Computed values

Task: estimate the r²SCAN result for rhenium on the molybdenum site (Re_Mo) in orthorhombic TaMoIr₂Co₄ [Amm2, no. 38] (1 out of 4).
Answer: unit-cell edge length a 4.230 angstrom, cell length b 5.322 angstrom, c-axis lattice parameter 9.123 angstrom, average of the 12 shortest interatomic distances from the doping site 2.623 angstrom and lattice volume change on a per-atom basis -0.171 %

Task: estimate the LAK result for germanium on the gallium site (Ge_Ga) in orthorhombic Ga₂Al₄AsSb₅ [Pmm2, no. 25] (1 out of 8) (remark: doubtful: it includes the strain energy of another functional's geometry).
Answer: substitution energy 1.37 eV